DFT results

According to DFT-r2SCAN, a Mn_Si center in 3C-SiC (net spin 3 μB at charge 0 and 4 μB at charge -1) (remark: this method missed its lab check) has a transition level above valence band (0/-1) of 1.50 eV and a transition level below conduction band (0/-1) of 0.22 eV.
At the RPBE//rev-vdW-DF2 level, the reaction Mo(N(CH3)2)4* → Mo(CH3NCH2)(N(CH3)2)3* + H* on Mo(321) precovered with 10.8 H per nm² (1.67 nm² cell) (remark: the barrier may be too low, as DFT didn't follow the whole path; the reactant is unbound in this method, so this means little) shows an activation barrier from the adsorbed reactant of 0.73 eV.
At the DFT-HSE06 level, a nearest-neighbor Fe_Ga–In_Ga pair in GaN (net spin 4 μB at charge +1 and 5 μB at charge 0) (remark: such barriers missed their lab check, and real ones can be far lower) shows a classical capture barrier from the configuration-coordinate curves (electron capture at charge +1) of 2.46 eV.
According to RPBE//rev-vdW-DF2, the reaction NiO(tmeda)* → Ni(tmeda)* + O* on Ni(111) (tmeda: tetramethylethylenediamine) (remark: this method puts whole depositions too far uphill) has a reaction energy (each species adsorbed separately) of -0.07 eV.
At the LC-ωPBE-D3(BJ)/SMD//B3LYP-D4 level, aqueous-phase scission of the germanium–silicon bond in Ge(SiH₃)₃-SiH₃ (a molecular model for SiGe) by the NH₂O⁻ ion (3 further explicit waters, etchant at 1 mol/L, an alternative to the lowest path found, direct path with no adduct) (remark: this method missed its lab check; ωB97M-V's barriers for Ge and SiGe are far above those from measured etch rates) shows a Gibbs energy barrier at 25 °C (largest rise from the reactants or any minimum reached first) of 157.8 kJ/mol.
At the DFT-r2SCAN level, Al₃Ta (I4/mmm, #139) (D022 structure, in biaxial tension in (100), equal strains in the plane, free along its normal) shows a strain energy (at 0.8% biaxial strain) of 1.8 meV/atom, a strain energy (at 2% biaxial strain) of 11.0 meV/atom, a strain energy (at 4% biaxial strain) of 41.5 meV/atom, a strain energy (at 6% biaxial strain) of 87.9 meV/atom and a strain energy (at 8% biaxial strain) of 145.9 meV/atom.
At the r2SCAN+rVV10 on r2SCAN geometries level, an extra W atom in hydrogenated amorphous silicon carbonitride (SiCN:H) with 39% H (Fermi level at mid-gap) (remark: not checked against measurements; the glass is a bond-switching model; no lower charge was tried) shows a most stable charge state of 0.00 e.
According to r2SCAN+rVV10//rev-vdW-DF2, the surface reaction Rh(CH₂CHCH₂)(CO)₂(ads) → Rh(CH₂CHCH₂)(CO)(ads) + CO(ads) on Rh(211) at an initial CO coverage of 7.5 nm⁻² (1.07 nm² cell) (remark: the same calculation in rev-vdW-DF2 missed its lab check on clean surfaces' barriers; the slab's lower magnetic state isn't used; it binds differently on the clean surface) has an energy of the transition state less that on the clean surface, both relative to the gas of 1.94 eV.
According to RPBE//rev-vdW-DF2, the reaction Al(iPr-amd)(CH3)2* → Al(iPr-amd)(CH3)* + CH3* on Al-terminated Ni2Al3(10-11) (iPr-amd: N,N'-diisopropylacetamidinate) (remark: the barrier may be too low, as DFT didn't follow the whole path; the barrier may be far too high, as the path may not begin at the reactant's lowest pose; the reactant is unbound in this method, so this means little) has an activation barrier from the adsorbed reactant of 0.22 eV.
According to rev-vdW-DF2, an ordered monolayer of the sulfonic acid C8H18O3S (R-SO3H → RSO3* + H*, R = octyl, H* on a surface anion) on bare α-Al2O3(1-102) (2.74 molecules per nm², 2 per cell) (remark: this kind of calculation missed its lab check) has a monolayer thickness (from the uncoated surface's top atom to the molecules', not counting H) of 7.4 Å.
At the LAK on r2SCAN geometries level, an In atom (bonded to 5 O; 3.75 Å from the defect) at an O vacancy holding one H (charge +1; as H on metal; the missing O was bonded to 4 In; nearest metals In at 2.0 Å, In at 2.1 Å, In at 2.2 Å, In at 2.9 Å and In at 3.5 Å) in non-crystalline In₂O₃ (remark: such values missed their lab check, which had only other elements; a learned potential made the glass) shows a quadrupole coupling C_Q of ¹¹⁵In of 108 MHz.
According to r2SCAN ΔSCF on r2SCAN+rVV10 geometries, a C atom (in C2H6Al; bonded to 3 H and Al, and to Zn of the surface) of the adsorbed product of the step AlMe3 → AlMe2* + Me* on bare wurtzite ZnO(10-10) (coverage 0.75 per nm²) (remark: not checked against measurements; the product may have lower forms) has a core-level C 1s binding-energy shift (relative to C bonded to 3 H and Al in gaseous AlMe3) of -0.38 eV, an initial-state part of the C 1s shift (relative to C bonded to 3 H and Al in gaseous AlMe3) of 1.13 eV and a final-state (screening) part of the C 1s shift (relative to C bonded to 3 H and Al in gaseous AlMe3) of -1.51 eV.